DFT results

Co4NiAl3 (P4mm), +3.38% shear strain between [001] and [100] | PBEsol+DMFT | maximum PM-phase persistent d-shell moment: 1.150 Bohr magnetons | maximum instantaneous local moment of a d shell: 1.708 Bohr magnetons | mass enhancement m*/m: 2.934
CdCoAl4O8 (F-43m), on the lattice of CoCuAl4O8 | PBEsol+DMFT | maximum PM-phase persistent d-shell moment: 2.863 Bohr magnetons | maximum instantaneous local moment of a d shell: 2.886 Bohr magnetons
MoNi9As2 (P4/mmm) | PBEsol+DMFT | maximum PM-phase persistent d-shell moment: 0.310 Bohr magnetons | maximum instantaneous local moment of a d shell: 1.801 Bohr magnetons | mass enhancement m*/m: 1.472
ZrFe₅B₂ (Immm, No. 71) | PBEsol+DMFT | maximum PM-phase persistent d-shell moment: 1.410 Bohr magnetons | maximum instantaneous local moment of a d shell: 2.149 Bohr magnetons
Rh₃VAs₄ (Pm, No. 6) | PBEsol+DMFT | maximum PM-phase persistent d-shell moment: 1.079 Bohr magnetons | maximum instantaneous local moment of a d shell: 2.123 Bohr magnetons | mass enhancement m*/m: 1.786
MnBeSeTe (P3m1, No. 156), in the ZnBeSeTe lattice | PBEsol+DMFT | maximum PM-phase persistent d-shell moment: 4.448 Bohr magnetons | maximum instantaneous local moment of a d shell: 4.495 Bohr magnetons
FeCoIn (P3m1) | PBEsol+DMFT | maximum PM-phase persistent d-shell moment: 2.524 Bohr magnetons | maximum instantaneous local moment of a d shell: 2.737 Bohr magnetons
MgMnSi (P4/nmm, No. 129) | PBEsol+DMFT | maximum PM-phase persistent d-shell moment: 1.761 Bohr magnetons | maximum instantaneous local moment of a d shell: 2.486 Bohr magnetons
V₂SSe₃ (Pmn2₁, No. 31), under biaxial strain of +3% in the (001) plane, other dimensions fixed | PBEsol+DMFT | maximum PM-phase persistent d-shell moment: 0.867 Bohr magnetons | maximum instantaneous local moment of a d shell: 1.968 Bohr magnetons | mass enhancement m*/m: 1.797
MAX-phase Mo₂GaC | PBEsol+DMFT | maximum PM-phase persistent d-shell moment: 0.107 Bohr magnetons | maximum instantaneous local moment of a d shell: 1.748 Bohr magnetons | mass enhancement m*/m: 1.099
Al₆MoO₁₂ (R-3, No. 148) | PBEsol+DMFT | maximum PM-phase persistent d-shell moment: 0.060 Bohr magnetons | maximum instantaneous local moment of a d shell: 1.543 Bohr magnetons
Ni₂Co₃ (I4/mmm, No. 139) | PBEsol+DMFT | maximum PM-phase persistent d-shell moment: 0.812 Bohr magnetons | maximum instantaneous local moment of a d shell: 1.617 Bohr magnetons | mass enhancement m*/m: 2.173
FeSb2O6 (P-31m), P-31m order with 33% unlike pairs | PBEsol+DMFT | maximum PM-phase persistent d-shell moment: 4.613 Bohr magnetons | maximum instantaneous local moment of a d shell: 4.656 Bohr magnetons
SmMnGa (P4/nmm, No. 129) | PBEsol+DMFT | maximum PM-phase persistent d-shell moment: 3.024 Bohr magnetons | maximum instantaneous local moment of a d shell: 3.319 Bohr magnetons
Mn₃CoNi₄ (P4/mmm, No. 123) | PBEsol+DMFT | maximum PM-phase persistent d-shell moment: 2.271 Bohr magnetons | maximum instantaneous local moment of a d shell: 2.854 Bohr magnetons
Co2Ga2Ge (P-3m1), +2% biaxial strain in the (0001) plane | PBEsol+DMFT | maximum PM-phase persistent d-shell moment: 0.165 Bohr magnetons | maximum instantaneous local moment of a d shell: 1.376 Bohr magnetons | mass enhancement m*/m: 1.361